GAM gives a 2D form of PtTe₂ in C2/m (3 monolayers) a mean density of states in a window of roughly ±0.2 eV centred on E_F of 0.260 states/eV per atom.
BLYP gives MgCdTe2 in C2/m a mean density of states in a window of roughly ±0.2 eV centred on E_F of 0.325 states/eV per atom.
PBEsol gives the (010) facet of Mg₄La₂PtCu in Amm2 (film thickness 4.3 Å) a mean density of states in a window of roughly ±0.2 eV centred on E_F of 0.643 states/eV per atom.
LDA predicts that TiTa in P4/nmm has a mean density of states in a window of roughly ±0.2 eV centred on E_F of 1.860 states/eV per atom and an average Fermi velocity of 3.255 10⁵ m/s.
MS0 predicts that the (101) surface of Pt4Sn in I4/m (10.2 Å film) has a mean density of states in a window of roughly ±0.2 eV centred on E_F of 0.872 states/eV per atom.
r2SCAN+SOC gives the (100) surface of TiNb7 in I4/mmm (11.5 Å film) a mean density of states in a window of roughly ±0.2 eV centred on E_F of 1.452 states/eV per atom.
HSE06 predicts that the (101̄1) facet of Ta₂Nb₅Co₆ in R3̄m (film thickness 12.6 Å) has a mean density of states in a window of roughly ±0.2 eV centred on E_F of 0.780 states/eV per atom.
r2SCAN+SOC predicts that the (110) facet of BaY₄In₅ in P4/mmm (film thickness 8.0 Å) has a mean density of states in a window of roughly ±0.2 eV centred on E_F of 0.827 states/eV per atom.
HSE06 gives the (010) facet of W₄Mo₂C₃ in Cm (film thickness 4.5 Å) a mean density of states in a window of roughly ±0.2 eV centred on E_F of 0.530 states/eV per atom.
r2SCAN+rVV10 gives the (001) facet of AuAl₈ in I4/mmm (film thickness 8.0 Å) a mean density of states in a window of roughly ±0.2 eV centred on E_F of 0.449 states/eV per atom.
BEEF-vdW gives the (112̄0) facet of LaPt₄CuGa₂ in R3̄m (film thickness 8.5 Å) a mean density of states in a window of roughly ±0.2 eV centred on E_F of 0.543 states/eV per atom.
HSE06 predicts that the (101) facet of Sc₂BiO₂ in I4/mmm (film thickness 10.5 Å) (remark: doubtful) has a mean density of states in a window of roughly ±0.2 eV centred on E_F of 0.080 states/eV per atom.
PBEsol predicts that the (100) surface of Ta3Mo5 in I4/mmm (6.7 Å film) has a mean density of states in a window of roughly ±0.2 eV centred on E_F of 1.084 states/eV per atom.
HSE06 gives the (100) surface of YNi4Sb2 in P42/mnm (7.4 Å film) a mean density of states in a window of roughly ±0.2 eV centred on E_F of 0.824 states/eV per atom.
HSE06 gives Y4RuIr2 in R-3m a mean density of states in a window of roughly ±0.2 eV centred on E_F of 0.405 states/eV per atom.
HSE06 gives the (101) facet of Fe₅Co₃Pt₂ in P4/mmm (film thickness 10.8 Å) a mean density of states in a window of roughly ±0.2 eV centred on E_F of 0.239 states/eV per atom, a spin polarization P close to the Fermi level of -12.08 % and a maximum local spin moment of 3.567 μB.
r2SCAN predicts that the (100) facet of Ti₆C₂N in P4₂/mnm (film thickness 5.0 Å) has a mean density of states in a window of roughly ±0.2 eV centred on E_F of 0.959 states/eV per atom.
PBEsol gives the (001) facet of LiO₂ in Pa3̄ (film thickness 4.8 Å) a mean density of states in a window of roughly ±0.2 eV centred on E_F of 0.911 states/eV per atom.
vdW-DF3-opt2 gives a sheet of TiMoSe4 in Cm (3 layers) a mean density of states in a window of roughly ±0.2 eV centred on E_F of 0.602 states/eV per atom.
r2SCAN+SOC predicts that the (110) facet of Ba₂As in Fm3̄m (film thickness 8.2 Å) has a mean density of states in a window of roughly ±0.2 eV centred on E_F of 0.921 states/eV per atom.
PBEsol predicts that the (10-10) surface of Ti3IrCo2 in P-3m1 (3.7 Å film) has a mean density of states in a window of roughly ±0.2 eV centred on E_F of 0.881 states/eV per atom and a maximum local spin moment of 0.000 μB.
PBEsol predicts that BaHg₂ in Imma has a mean density of states in a window of roughly ±0.2 eV centred on E_F of 0.606 states/eV per atom.
r2SCAN gives the (110) facet of CuAl₅ in Pmmm (film thickness 6.7 Å) a mean density of states in a window of roughly ±0.2 eV centred on E_F of 0.453 states/eV per atom.
mBEEF predicts that Eu₂O₂S in P3̄m1 has a mean density of states in a window of roughly ±0.2 eV centred on E_F of 0.852 states/eV per atom, a spin polarization P close to the Fermi level of 100 % and a maximum local spin moment of 6.184 μB.
HSE06 gives a (100)-cut slab of NbRh₅ (approx. thickness 8 Å, Mo instead of the outermost Nb) a mean density of states in a window of roughly ±0.2 eV centred on E_F of 0.803 states/eV per atom.
rVV10+SOC predicts that a sheet of FeCuO in P4/nmm (2 layers) (remark: not the ground state) has a mean density of states in a window of roughly ±0.2 eV centred on E_F of 0.755 states/eV per atom, a maximum local spin moment of 3.027 μB and a largest absolute orbital contribution to an atom's magnetic moment of 0.038 μB.
r2SCAN predicts that the (110) facet of MgRuNiGa in F4̄3m (film thickness 4.2 Å) has a mean density of states in a window of roughly ±0.2 eV centred on E_F of 1.169 states/eV per atom.
r2SCAN predicts that HfAu₂Al in P6₃/mmc has a mean density of states in a window of roughly ±0.2 eV centred on E_F of 0.436 states/eV per atom.
PBEsol predicts that the (010) facet of Ca₃Ag₂Ge₄ in C2/m (film thickness 8.7 Å) has a mean density of states in a window of roughly ±0.2 eV centred on E_F of 0.484 states/eV per atom.
r2SCAN predicts that the (110) facet of L21 TiFe₂Ga (film thickness 4.1 Å) has a mean density of states in a window of roughly ±0.2 eV centred on E_F of 0.700 states/eV per atom, a spin polarization P close to the Fermi level of -60.39 % and a maximum local spin moment of 2.410 μB.
r2SCAN gives the (001) facet of Ta₂W in I4/mmm (film thickness 4.9 Å) (remark: doubtful) a mean density of states in a window of roughly ±0.2 eV centred on E_F of 0.650 states/eV per atom.
WC predicts that MnNi₂Zn in I4/mmm has a mean density of states in a window of roughly ±0.2 eV centred on E_F of 0.458 states/eV per atom, an average Fermi velocity of 4.758 10⁵ m/s, a spin polarization P close to the Fermi level of 4.29 % and a maximum local spin moment of 3.308 μB.